{"compound": "SrO2 (010) surface", "space_group": "No. 15", "system": "d_slab = 7.6 Å", "method": "r²SCAN", "theoretical band-gap energy [eV]": 2.76}
{"compound": "RbCuZnS2", "space_group": "Cmme", "method": "HSE", "theoretical band-gap energy [eV]": 3.32}
{"compound": "Nb2Fe (100) surface", "space_group": "No. 139", "system": "d_slab = 6.2 Å", "method": "PET-OMat-S (machine-learned potential)", "γ_surf [J/m²]": 2.37}
{"compound": "CaY2Au2CuIn3", "space_group": "Amm2", "system": "(110) surface, 7.1 Å film", "method": "r2SCAN+SOC", "remark": "doubtful", "DOS within ~0.2 eV of EF [states/eV per atom]": 0.489}
{"compound": "half-Heusler TiNiGe", "space_group": "F-43m", "method": "r²SCAN", "bulk modulus K [GPa]": 160}
{"compound": "Mo3Co3Al2 (10-10) surface", "space_group": "No. 155", "system": "d_slab = 8.0 Å", "method": "GGA-PBEsol", "theoretical band-gap energy [eV]": 0.00}
{"compound": "RuRh", "system": "(10-11) surface slab, t_film ≈ 9 Å, surface ∥ parent {20-21}_hex, Co replacing the outermost Rh", "method": "r²SCAN", "net magnetic moment μ [μB per atom]": 0.32}
{"compound": "Nb5Ir4Rh (101) surface", "space_group": "No. 123", "system": "d_slab = 5.6 Å", "method": "HSE", "theoretical band-gap energy [eV]": 0.00}
{"compound": "Ti4W4C5", "space_group": "No. 160", "method": "r²SCAN", "DOS within ~0.4 eV of EF [states/eV per atom]": 0.441}
{"compound": "Ba2LuSbO6", "space_group": "Fm-3m", "system": "neutral Sb-on-Lu antisite, 40-atom cell, from the pure elements", "method": "SCAN+rVV10", "remark": "doubtful: it includes the strain energy of another functional's geometry", "defect formation enthalpy ΔHf [eV]": 7.49}
{"compound": "Zr4AuGa", "space_group": "P4/mcc", "system": "neutral Ga interstitial, 24-atom cell", "method": "HSE", "DOS within ~0.4 eV of EF [states/eV per atom]": 0.763}
{"compound": "CePd2Zn3", "space_group": "No. 191", "method": "r²SCAN", "DOS within ~0.4 eV of EF [states/eV per atom]": 1.068, "degree of spin polarisation around EF [%]": 48.86, "largest local magnetic moment (spin contribution) [Bohr magnetons]": 0.888}